First-principles data

non-crystalline In-Zn oxide of metal composition In:Zn = 1:5, Zn atom (bonded to 4 O; 3.86 Å from the defect) at an O vacancy holding one H (charge -1; as H on metal; the missing O was bonded to 4 Zn; nearest metals Zn at 1.9 Å, Zn at 1.9 Å, Zn at 2.0 Å, Zn at 2.5 Å and In at 3.0 Å)
functional: r²SCAN
remark: not checked against measurements; a learned potential made the glass; it may ionize in a larger cell; metals trap two of the electrons, and in HSE06 such forms are almost never as stable as charge +1; without the cell's charged background, about 0.2 eV higher per unit of positive charge; with the core hole its sign may differ
ΔE_B(Zn 1s, initial state) with respect to the pristine-film Zn average: 0.60 eV
initial-state contribution to the Zn 1s binding energy shift, referenced to the same atom with no defect present: 0.04 eV

reconstructed bare β-Si3N4(0001), one impact of a neutral 25 eV Ar atom, target at 0 K, bombarded at normal incidence, line of incidence 1.78 Å from N (0.8 Å below the surface) and 0.46 Å from Si (1.9 Å below), depth zero at the highest host atom, negative on the vacuum side
functional: r2SCAN molecular dynamics
remark: one trajectory, not a mean
potential energy gained by the system at time 1.2 fs: -0.03 eV
potential energy gained by the system at time 7.1 fs: 0.11 eV
potential energy gained by the system at time 13.1 fs: 1.02 eV
potential energy gained by the system at time 19.2 fs: 4.14 eV
potential energy gained by the system at time 26.4 fs: 12.57 eV
potential energy gained by the system at time 28.3 fs: 14.28 eV

non-crystalline In-Zn oxide of metal composition In:Zn = 1:1, O atom (of a hydroxyl; neighbours In at 2.20 Å (which has 6 O), In at 2.22 Å (6 O), In at 2.37 Å (6 O); H at 1.020 Å; 1.02 Å from the defect) at interstitial H (charge -1; as a hydroxyl; nearest metals In at 2.5 Å, In at 2.5 Å, In at 2.7 Å, Zn at 2.8 Å and In at 2.9 Å)
functional: HSE06 on r2SCAN geometries
remark: such values missed their lab check; a learned potential made the glass; it may ionize in a larger cell; metals trap two of the electrons, and in HSE06 such forms are almost never as stable as charge +1
C_Q(¹⁷O): -4.62 MHz
quadrupole asymmetry parameter η: 0.26

2H-MoS2 (space group P6_3/mmc, no. 194), fluorine-niobium pair (F_S–Nb_Mo), 2H polytype, at the measured lattice, charge 0, atom: F with 2 Mo at 2.21 Å, 1 Nb at 2.22 Å and 1 S at 2.82 Å, part of the defect
functional: r²SCAN
net Bader charge on F in the ground state: -0.72 e

(111) face of bare gold, ordered monolayer of the phosphonic acid C11H26NO3P (R-PO(OH)2 → RPO3H* + ½ H2, R = 11-aminoundecyl), 1-molecule cell, 4.58 molecules/nm²
functional: rev-vdW-DF2
remark: without the herringbone reconstruction
number of tail bonds in the gauche conformation: 0 per cell
mean number of surface anchoring bonds: 2 per molecule
mean bond length between adsorbate O and surface Au: 2.27 Å

diamond cubic Si, selenium-tin pair (Se_Si–Sn_Si), charge +1, spin 1/2, about C3v symmetry, nucleus: Sn with 3 Si at 2.52 Å and 1 Se at 2.71 Å, part of the defect, 4.15 Å from the atom with the most spin
functional: DD-PBE0 on HSE06 geometries
remark: probably depends on the cell's size
local spin population from Voronoi analysis: 0.057 electrons

hydroxylated wurtzite ZnO(10-10) slab with surface densities of 3.0 terminal OH, 3.0 bridging OH and 3.0 H2O per nm², surface O atom (bonded to 3 Zn, and to Zr of the adsorbate; 1.4 Å below the adsorbate-free surface's top heavy atom) beside the adsorbed product of the step O-H* + ZrCl4 → O-ZrCl3* + HCl, adsorbed at a surface density of 0.75 × 10¹⁴ per cm²
functional: HSE06 ΔSCF on r2SCAN+rVV10 geometries
remark: its lab check passed, but had no case like this; the product may have lower forms
O 1s core-level binding energy (CLBE, from the surface's pre-adsorption vacuum level, aligned to one measured peak): 535.31 eV
O 1s binding energy shift relative to the substrate peak: 0.36 eV

diffusion of the pair of substitutional Cu and a vacancy on Ni sites along the Σ9 (221)[1-10] symmetric tilt grain boundary in CsCl-type NiAl
functional: RPBE
remark: not checked against measurements; a lower path may exist
migration energy along [1-10]: 1.90 eV

•Si≡N3 defect near the Si3N4/GaN(1-100) interface, 5.0 Å into the amorphous Si3N4 from interface 2, Fermi level at the VBM of GaN, against H2 molecules
functional: r²SCAN
remark: one site in one model; not checked against measurements
E_f from the H-passivated site, q = +1: -1.45 eV
E_f from the H-passivated site, q = 0: 1.43 eV
E_f from the H-passivated site, q = -1: 4.41 eV

S at the Σ13 (31-40)[0001] symmetric tilt grain boundary in hcp Ru, most stable interstitial site, one solute atom per 0.83 nm²
functional: r²SCAN
remark: this method missed its lab check
segregation energy from substitutional solution in bulk ruthenium (negative when the solute is bound): -1.97 eV

protonolysis reaction AlH(CH3)(OH)(g) + H2O(g) → AlH(OH)2(g) + CH4(g)
functional: transition-state theory with Eckart tunneling on CCSD(T)//ωB97X-D3(BJ)
remark: the same calculation in ωB97M-V missed its lab check on rates; overstated, as the saddle lies below the reactants
log10(k_∞/cm³ molecule⁻¹ s⁻¹) at 100 °C: -13.6
log10(k_∞/cm³ molecule⁻¹ s⁻¹) at 200 °C: -13.6
log10(k_∞/cm³ molecule⁻¹ s⁻¹) at 300 °C: -13.5
log10(k_∞/cm³ molecule⁻¹ s⁻¹) at 400 °C: -13.4

reaction Al(N(CH3)2)(C2H5)2* → Al(N(CH3)2)(C2H5)* + C2H5* on Al-terminated D023-ZrAl3(110)
functional: rev-vdW-DF2
remark: this method puts whole depositions too far uphill
reaction energy relative to isolated adsorbed species, without coadsorbate interactions: -0.19 eV

(111) face of bare iridium, ordered monolayer of the phosphonic acid C6H7O3P (R-PO(OH)2 → RPO3H* + ½ H2, R = phenyl), 2-molecule cell, 3.93 molecules/nm²
functional: BEEF-vdW on rev-vdW-DF2 geometries
remark: not checked against measurements; a thicker slab probably binds a little more strongly
energy of reaction per attached molecule starting from the unfunctionalised substrate and the gas (negative if downhill): -1.14 eV

rhombohedral LaAlO3 (space group R-3c), Hf on Al's site next to interstitial H, charge 0, C1 symmetry
functional: PBEsol at r2SCAN's lattice
H–Hf bond length at the defect: 1.899 Å

elementary step MoO2(acac)2(ads) → MoO(acac)2(ads) + O(ads) on H-precovered Mo(110) (4.6 H per nm²), 1.75 nm² cell, acac: acetylacetonate
functional: harmonic transition-state theory on optB88-vdW//rev-vdW-DF2
remark: the same calculation in rev-vdW-DF2 missed its lab check on clean surfaces' barriers; an adsorbed state may be short-lived; may be too fast, as any rise to the separated fragments isn't counted
log10 of the forward rate constant in s⁻¹ at 200 °C: 10.6
log10 of the forward rate constant in s⁻¹ at 300 °C: 11.0
log10 of the forward rate constant in s⁻¹ at 400 °C: 11.3

amorphous In-Ga-Zn oxide (In:Ga:Zn = 3:1:2), O atom (neighbours Ga at 1.85 Å (which has 4 O), Zn at 2.00 Å (3 O), In at 2.05 Å (5 O), Zn at 2.42 Å (6 O); 2.78 Å from the defect) at an O vacancy (charge 0; the missing O was bonded to 1 In and 2 Zn; nearest metals Zn at 1.7 Å, Zn at 1.8 Å, In at 1.8 Å, In at 3.2 Å and Ga at 3.5 Å), 1 eV broadening, energy scale calibrated to ZnO's measured peak
functional: LAK with a full core hole on r2SCAN geometries
remark: such values missed their lab check; a learned potential made the glass
O K-edge XANES peak energy (peak 5 of 5): 545.1 eV

aqueous Si-Si bond cleavage of SiH(OH)-Si by F⁻ plus NH4⁺, ten-atom silicon cage capped with H, edge site, as on the (100) face (cluster model), 3 additional explicit water molecules, 1 M preassociated etchant, associative pathway
functional: ωB97M-V/SMD//B3LYP-D4
remark: this method missed its lab check
electronic energy of the post-reaction complex with respect to the separated reactants: -102.4 kJ/mol

NiSi2 (space group Fm-3m, no. 225), copper at an interstitial site (Cu_i)
functional: r²SCAN
Bader charge on Cu: 0.13 e
Cu site moment, m(Cu): 0 μB
relaxation volume: 10.9 Å³
d_min(Cu-Si): 2.44 Å
d_min(Cu-Ni): 2.69 Å

process NH2OH + SiH2(OH)(AsH2) → SiH2(OH)(ONH2) + AsH3 in the aqueous phase, 1 molar in pure water, molecules treated as undissociated, explicit solvent omitted
functional: ωB97M-V/SMD//B3LYP-D4
remark: checked against only a few measurements
change in Gibbs energy on reaction at 25 °C: -71.4 kJ/mol
E_el(products) − E_el(reactants): -67.0 kJ/mol

INT1 of H2O2 oxidation of the Ga-P bond in the GaP cluster model Ga(OH)2(H2O)-PH2 in water, 6 further explicit waters, etchant at 1 mol/L, multistep oxidation; at this point: with the bond whole and a new group other than water on the metal
functional: B3LYP-D4/C-PCM
r(Ga–P_leaving): 2.330 Å

hydroxylated rutile SnO2(110), with 4.7 terminal OH and 4.7 bridging OH per nm², ordered monolayer of the silanetriol C8H20O3Si (O-H* + R-Si(OH)3 → O-Si(OH)2R* + H2O, R = octyl), 2-molecule cell, 4.66 molecules/nm²
functional: rev-vdW-DF2
remark: sensitive to the slab's thickness; the silanes aren't cross-linked
number of tail bonds in the gauche conformation: 0 per cell
mean number of surface anchoring bonds: 1 per molecule
mean bond length between adsorbate Si and surface O: 1.69 Å

the gas-phase reaction Mo(N(CH3)2)4 + C6H5OH → Mo(OC6H5)(N(CH3)2)3 + HN(CH3)2, second reactant: a molecular model of a phenolic hydroxyl; surface modeled: an oxidised carbon mask, or a resist
functional: r2SCAN-D4//ωB97X-D3(BJ)
remark: not checked against measurements
activation enthalpy ΔH‡ at 298 K for the singlet pathway from isolated reactants: -23.0 kJ/mol

the reaction Ti(CH3)2Cp2(g) + 3/2 SiH3Cl(g) → TiSi(s) + 16/7 CpH(g) + 1/2 SiHCl3(g) + 2 H2(g) + 4/7 CH4(g)
functional: ωB97M-V with measured sublimation enthalpies and rev-vdW-DF2's formation energy of the solid
remark: this method missed its lab check
ΔH_298K for the reaction: -0.09 eV

interstitial Ir in amorphous GeSe, defect charge +2, energetically preferred site of each cell, arithmetic mean over cells
functional: r²SCAN
remark: a learned potential made the glass; charge or spin leaves the guest in some cells
Bader charge on the Ir atom: -0.42 e
M_tot: 1 μB